1. Ca2Rh3Ga5 [Ibam, #72], (121) facet: r2SCAN meta-GGA work function 3.05 eV
2. PrNi2Si2 [I4/mmm, #139], (112) facet, treated as non-magnetic: r2SCAN meta-GGA work function 3.99 eV
3. Sc5O7 [C2/m, #12], (20-3) facet: r2SCAN meta-GGA work function 3.39 eV
4. V [Im-3m, #229], (411) facet: DFT (PBEsol) work function 3.88 eV [expt.: V (Im-3m): work function = 4.4 eV]